Computed values

BaMgAg2Si in I-4m2, tetragonal | HISS | mean density of states in a window of roughly ±0.2 eV centred on EF: 0.271 states/eV per atom
SrNiAu2 in R3m, rhombohedral | LDA | mean density of states in a window of roughly ±0.2 eV centred on EF: 0.545 states/eV per atom | mean Fermi velocity ⟨vF⟩: 5.103 10⁵ m/s
CeAu2Cd in Fm-3m, cubic | WC (remark: doubtful: the average over energy may be far from the value at the Fermi level itself, and can even change the other way) | mean density of states in a window of roughly ±0.2 eV centred on EF: 1.786 states/eV per atom
ZrRh2Cu in Fm-3m, cubic | r²SCAN+D3(BJ) | mean density of states in a window of roughly ±0.2 eV centred on EF: 0.823 states/eV per atom | mean Fermi velocity ⟨vF⟩: 2.971 10⁵ m/s
Ti2Co in I4/mmm, tetragonal | WC | mean density of states in a window of roughly ±0.2 eV centred on EF: 0.942 states/eV per atom | mean Fermi velocity ⟨vF⟩: 2.741 10⁵ m/s | near-EF spin polarization: 1.93 % | highest spin magnetic moment among all atomic sites: 0.492 Bohr magnetons
LaNiZnGe in R3m | HSE06 | mean density of states in a window of roughly ±0.2 eV centred on EF: 0.473 states/eV per atom | mean Fermi velocity ⟨vF⟩: 5.104 10⁵ m/s
SrMgPd6 in P4/mmm | SCAN | mean density of states in a window of roughly ±0.2 eV centred on EF: 0.852 states/eV per atom
TaNb3V2C3 in P3m1 | rVV10 | mean density of states in a window of roughly ±0.2 eV centred on EF: 0.485 states/eV per atom
La4Sc in R-3m, rhombohedral, at 1 GPa | r²SCAN | mean density of states in a window of roughly ±0.2 eV centred on EF: 1.479 states/eV per atom
W2IrRu in Cmmm, orthorhombic | OFR2 | mean density of states in a window of roughly ±0.2 eV centred on EF: 0.758 states/eV per atom | mean Fermi velocity ⟨vF⟩: 5.535 10⁵ m/s
AlB2-type ScB2 | PBEsol | mean density of states in a window of roughly ±0.2 eV centred on EF: 0.307 states/eV per atom | mean Fermi velocity ⟨vF⟩: 6.094 10⁵ m/s
Al2AgCu5 in P4/mmm, tetragonal | r²SCAN | mean density of states in a window of roughly ±0.2 eV centred on EF: 0.288 states/eV per atom